Simulation summary

Within RPBE//r2SCAN+rVV10, the etch step (*Si)3Si(NH2) + H2O(g) → (*Si)2Si(NH2)(OH) + *SiH (H2O breaking the Si-Si back bond) on Si(111) surface with each topmost Si atom bonded to one H atom (lateral cell size: 1.15 nm²) (remark: r2SCAN+rVV10 missed its lab check on barriers) is found to have an intrinsic activation barrier (referenced to the adsorbed reactants) of 2.24 eV, a saddle-point energy relative to the separated-reactant asymptote of 2.16 eV and a backward barrier of 1.55 eV.

Within r2SCAN+rVV10, the reaction SiMe3Cl → SiMe3* + Cl* (SiMe3Cl = chlorotrimethylsilane) on amorphous HfO2 with 6.7×10¹⁴ OH/cm² (1.19 nm² periodic slab model) (remark: this method missed its lab check on barriers; a lower path may exist; one patch of a glass that a learned potential made) is found to have a ΔE‡ (from the adsorbed state) of 0.94 eV and a ΔE‡ relative to the separated reactants of 0.09 eV.

The reaction C5H10F3OSi* + H* → C5H11F3OSi at a full inhibitor layer of (dimethylamino)dimethyl(3,3,3-trifluoropropyl)silane (bound by SiMe2(C2H4CF3)(NMe2) + H* → SiC5H10F3* + C2H7N; 0.7 per nm²) on methyl-terminated amorphous SiO2 with residual OH (2.8 Si-CH3 and 1.4 OH per nm²), a model of SiOCH (1.45 nm² periodic slab model) was studied in ωB97M-V//r2SCAN+rVV10 (remark: r2SCAN+rVV10 missed its lab check on layers' densities and losses; a higher saddle may lie on the way; from a constrained structure, not a true saddle; one patch of a glass that a learned potential made; the saddle may be that of another motion; the slab may have a lower form), where its barrier height equals 6.08 eV.

The reaction OH* + imidazole → N2C3H3* + H2O on amorphous Al2O3 with 7.2×10¹⁴ OH/cm² (1.11 nm² periodic slab model) was studied in optB88-vdW//r2SCAN+rVV10 (remark: r2SCAN+rVV10 missed its lab check on barriers; one patch of a glass that a learned potential made; other bonds change too; the slab has a lower form), where its ΔE‡ (from the adsorbed state) equals 1.56 eV and its ΔE‡ relative to the separated reactants equals -0.03 eV.

The etch step (*Si)SiF3 + HF(g) + H2O(g) → *SiH + H2O(g) + SiF4(g) (HF breaking the last Si-Si back bond, with H2O as the proton's relay; once the site has reacted with 2 HF) on Si0.5Ge0.5(100)(2×1) with two H per dimer (one on each atom) (1.22 nm² cell, at the silicon atom that initially has bonds of 1.58, 1.59 and 1.59 Å to fluorine and 2.33 Å to silicon and loses the 2.33 Å bond) was studied in rev-vdW-DF2//r2SCAN+rVV10 (remark: r2SCAN+rVV10 missed its lab check on barriers; a higher saddle may lie on the way; one random arrangement of the alloy; the saddle covers only a later part of the step), where its intrinsic activation barrier (referenced to the adsorbed reactants) equals 1.34 eV and its saddle-point energy relative to the separated-reactant asymptote equals 0.61 eV.

The reaction N-H* + Hf(MeCp)2Me(OMe) → N-Hf(MeCp)2Me* + MeOH (with that N pulled off the surface, so that the unit has no bond to the surface; Hf(MeCp)2Me(OMe) = methoxo(methyl)bis(methylcyclopentadienyl)hafnium) on AlN(0001) with 75% of the surface Al atoms bearing NH2 and 25% bearing NH3 (1.00 nm² periodic slab model) was studied in optB88-vdW//r2SCAN+rVV10 (remark: r2SCAN+rVV10 missed its lab check on barriers; a higher saddle may lie on the way; the polar slab has an unscreened field), where its ΔE‡ (from the adsorbed state) equals 2.33 eV and its ΔE‡ relative to the separated reactants equals 1.28 eV.

The reaction MoCp2H2 → C10H11Mo* + H* (by C-H scission; MoCp2H2 = bis(cyclopentadienyl)dihydridomolybdenum) on clean (0001) facet of Co (0.84 nm² periodic slab model) was studied in RPBE//r2SCAN+rVV10 (remark: r2SCAN+rVV10 missed its lab check on barriers; a higher saddle may lie on the way; crowded by its periodic images; the adsorbed molecule has a nearly broken bond), where its ΔE‡ (from the adsorbed state) equals 0.44 eV.

Within r2SCAN+rVV10, the reaction CoCp2 → C10H9Co* + H* (by C-H scission; CoCp2 = bis(cyclopentadienyl)cobalt) on clean (110) facet of W (1.13 nm² periodic slab model) (remark: this method missed its lab check on barriers; the adsorbed molecule has a nearly broken bond) is found to have a ΔE‡ (from the adsorbed state) of 0.54 eV.